Compound & Space group & Method & Work function [eV] \\
\hline
lead diselenide(301) surface & I4/mcm, no. 140 & r2SCAN+rVV10 & 5.08 \\